CGeSi3 (space group R3m) by PET-OMat-S (machine-learned potential) -> shear modulus (VRH average) 57.20 GPa, Young's modulus (Voigt–Reuss–Hill average) 143.6 GPa, elastic stiffness c11 155.9 GPa, elastic stiffness c12 48.99 GPa, elastic stiffness c13 61.59 GPa, elastic stiffness c33 245.0 GPa
Mg2KBO3Cl2 (space group R32) by SevenNet-l3i5+D3(BJ) (machine-learned potential) -> shear modulus (VRH average) 12.23 GPa, Young's modulus (Voigt–Reuss–Hill average) 31.93 GPa, elastic stiffness c11 82.48 GPa, elastic stiffness c12 31.16 GPa, elastic stiffness c13 14.85 GPa, elastic stiffness c33 21.31 GPa
Sn3TiS6Se2 (space group R-3m) by PBEsol -> shear modulus (VRH average) 23.58 GPa, Young's modulus (Voigt–Reuss–Hill average) 59.14 GPa, elastic stiffness c11 68.35 GPa, elastic stiffness c12 21.99 GPa, elastic stiffness c13 23.78 GPa
ordered Ba0.5Sr0.5SnSe2 (space group P2/m) by PET-OMat-S (machine-learned potential) -> shear modulus (VRH average) 23.80 GPa, Young's modulus (Voigt–Reuss–Hill average) 60.41 GPa, νH 0.269, longitudinal wave velocity of the polycrystalline aggregate 3.829 km s⁻¹, aggregate shear-wave velocity VS 2.153 km s⁻¹, Debye temperature from elastic constants 225.9 K
SiC3O8 (space group C2) by r2SCAN -> shear modulus (VRH average) 62.83 GPa, Young's modulus (Voigt–Reuss–Hill average) 154.8 GPa, highest zone-center phonon frequency of the computed cell 1308 cm⁻¹, νH 0.232, longitudinal wave velocity of the polycrystalline aggregate 8.204 km s⁻¹, aggregate shear-wave velocity VS 4.845 km s⁻¹
Cu4Pt5 (space group I4/mmm) by MACE-MPA-0 (machine-learned potential) -> shear modulus (VRH average) 60.92 GPa, Young's modulus (Voigt–Reuss–Hill average) 165.4 GPa, elastic stiffness c11 316.0 GPa, elastic stiffness c12 114.2 GPa, elastic stiffness c13 165.5 GPa, elastic stiffness c33 225.5 GPa
CdZn3Hg2Se6 (space group P1) by PBEsol -> shear modulus (VRH average) 20.50 GPa, Young's modulus (Voigt–Reuss–Hill average) 54.96 GPa, highest zone-center phonon frequency of the computed cell 217.6 cm⁻¹, ΔE_mix vs. Cc HgZn2Se3 and Cc HgCd2Se3 4.765 meV atom⁻¹, νH 0.341, longitudinal wave velocity of the polycrystalline aggregate 3.617 km s⁻¹
ZnCa2Sr (space group P4mm) by PET-OMAD-S (machine-learned potential) -> shear modulus (VRH average) 13.85 GPa, Young's modulus (Voigt–Reuss–Hill average) 34.01 GPa, elastic stiffness c11 43.83 GPa, elastic stiffness c12 7.87 GPa, elastic stiffness c13 13.46 GPa, elastic stiffness c33 31.12 GPa
BiAgFr2Cl6 (space group Fm-3m) by PET-MAD-S 1.6 (machine-learned potential) -> shear modulus (VRH average) 11.92 GPa, Young's modulus (Voigt–Reuss–Hill average) 31.51 GPa, elastic stiffness c11 54.92 GPa, elastic stiffness c12 16.59 GPa, elastic stiffness c44 8.59 GPa, νH 0.321
ZrRu6Si4 (space group P-6m2) by MACE-MPA-0 (machine-learned potential) -> shear modulus (VRH average) 93.21 GPa, Young's modulus (Voigt–Reuss–Hill average) 246.2 GPa, elastic stiffness c11 349.9 GPa, elastic stiffness c12 144.1 GPa, elastic stiffness c13 193.8 GPa, elastic stiffness c33 299.2 GPa
ZrTi3Hf2N6 (space group P-3m1) by PET-MAD-S 1.6 (machine-learned potential) -> shear modulus (VRH average) 143.7 GPa, Young's modulus (Voigt–Reuss–Hill average) 357.0 GPa, elastic stiffness c11 405.9 GPa, elastic stiffness c12 120.9 GPa, elastic stiffness c13 160.2 GPa, elastic stiffness c33 384.8 GPa
Lu2YF3Br6 (space group C2/m) by rVV10 -> shear modulus (VRH average) 16.63 GPa, Young's modulus (Voigt–Reuss–Hill average) 41.44 GPa, highest zone-center phonon frequency of the computed cell 508.6 cm⁻¹, ΔE_mix vs. Immm YFBr2 and Immm LuFBr2 0.101 meV atom⁻¹, νH 0.246
ordered Ba0.5Sr0.5F (space group R-3m) by PBEsol -> shear modulus (VRH average) 16.00 GPa, Young's modulus (Voigt–Reuss–Hill average) 41.99 GPa, elastic stiffness c11 60.35 GPa, elastic stiffness c12 27.50 GPa, elastic stiffness c13 23.98 GPa, elastic stiffness c33 63.55 GPa
rhombohedral TiBaO3 (space group R3m) by PET-OMAD-S (machine-learned potential) -> shear modulus (VRH average) 53.71 GPa, Young's modulus (Voigt–Reuss–Hill average) 139.3 GPa, elastic stiffness c11 252.7 GPa, elastic stiffness c12 72.85 GPa, elastic stiffness c13 36.87 GPa, elastic stiffness c33 235.6 GPa [experimental value: TiBaO3 (P4mm): Young's modulus = 105 GPa (ceramic, poled, typical value); TiBaO3 (tetragonal, P4mm): shear modulus = 67 GPa (polycrystal, 293 K)]
PtCa2Se (space group P4/mmm) by PET-MAD-S 1.6 (machine-learned potential) -> shear modulus (VRH average) 26.18 GPa, Young's modulus (Voigt–Reuss–Hill average) 66.69 GPa, elastic stiffness c11 87.76 GPa, elastic stiffness c12 47.64 GPa, elastic stiffness c13 17.07 GPa, elastic stiffness c33 103.8 GPa
BeCaSe2 (space group Cm) by r2SCAN -> shear modulus (VRH average) 16.00 GPa, Young's modulus (Voigt–Reuss–Hill average) 43.25 GPa, νH 0.351, longitudinal wave velocity of the polycrystalline aggregate 4.346 km s⁻¹, aggregate shear-wave velocity VS 2.080 km s⁻¹